formula	space group	system	functional	remark	result
Hf<sub>2</sub>ZrAlN	Cmc2<sub>1</sub>	-	HSE06	-	volume 16.9 Å³ per atom
Co<sub>2</sub>AlSi<sub>2</sub>	P-3m1	Cu<sub>Al</sub>, on 1 of 6 sublattice sites	r2SCAN+rVV10	-	substitution energy 1.35 eV
CuSn<sub>2</sub>GaO<sub>4</sub>	C2/m	Vac<sub>Cu</sub><sup>0</sup>, supercell size: 32 atoms, reference: pure elements	r2SCAN	-	formation energy 0.94 eV
Ni7Ge2Si	I4/mmm	-	N12	doubtful: it includes the strain energy of another functional's geometry	formation energy -0.40 eV per atom